Simulation summary

[MACE-MPA-0 (machine-learned potential)] L11 PtCu (space group R-3m): atomic volume = 14.0 Å³/atom
[GGA-PBEsol] KLaRu2O6 (space group Amm2), (001) biaxial strain, ε = +3% (remark: without LO-TO splitting): highest Γ-point phonon frequency = 682 cm^-1
[MACE-MPA-0 (machine-learned potential)] Fe6Zn2CSe (space group P4/mmm): lowest Γ-point phonon frequency excluding acoustic modes (imaginary reported as negative) = -203.8 cm^-1
[PET-OMat-S (machine-learned potential)] Si3GeGa2 (space group F222): atomic volume = 17.3 Å³/atom
[r²SCAN] CuMnTaO4 (space group P4_322): maximum local spin moment = 4.500 μB
[GGA-PBE] La3Ti2N3O4 (space group I-4m2), uniaxial strain ∥ [110]: -2%: lattice constant a = 3.915 Å, lattice parameter c = 20.95 Å, crystallographic density Dx = 6.400 g/cc, average nearest-neighbor distance = 2.153 Å, smallest first-neighbour distance of titanium = 1.934 Å, longest Ti bond length in the first coordination shell = 1.976 Å
[GGA-PBE] TiSiO4 (space group F-43m), +2.4% shear strain between [110] and [001]: lowest Γ-point phonon frequency excluding acoustic modes (imaginary reported as negative) = -26.58 cm^-1
[LAK] TiSn3O8 (space group I-42m): atomic volume = 11.2 Å³/atom
[WC] half-Heusler TaFeSb (space group F-43m), +1% biaxial strain in the (001) plane: calculated minimum direct band gap = 1.470 eV
[SevenNet-l3i5 (machine-learned potential)] WO2, nanosheet (remark: without LO-TO splitting): highest Γ-point phonon frequency = 656 cm^-1
[HSE06@PBE] Al3As2Sb (space group I-4m2), uniaxial strain ∥ [001]: +1.5%: calculated minimum direct band gap = 1.855 eV
[GGA-PBE] Na2Bi2SO3 (space group Imm2), at 2 GPa: calculated minimum direct band gap = 1.592 eV
[r²SCAN] RuRh (space group R-3m) (remark: doubtful: the average over energy may be far from the value at the Fermi level itself, and can even change the other way): DOS within ~0.2 eV of EF = 0.982 states/eV per atom
[LDA] luzonite-type In0.75Ga0.25As (space group P-43m): atomic volume = 26.1 Å³/atom
[GGA-PBEsol] CoNi2Cu (space group P2/m), (010) biaxial strain, ε = -3.6%: net magnetic moment μ = 0.69 μB/atom
[GGA-PBEsol] orthorhombic ZnSnN2 (space group Pna2_1): atomic volume = 13.4 Å³/atom